Crystal	Space group	Case	Method	Computed energy gap [eV]
ZrSSe	-	sheet	LDA (VWN)	0.37
AlScN2	P3m1, #156	-	DFT-PBE	3.16
In3PAsSb	Imm2	-	DFT-HSE06	0.64
In2Te3	-	sheet, on the lattice of Sb2Te3	PBE+D3	0.78